DFT results

HSE06 predicts that the (110) surface of TiRuRhAl (space group F-43m) (10.6 Å film) has a density of states within about 0.2 eV of the Fermi level of 0.279 states/eV per atom.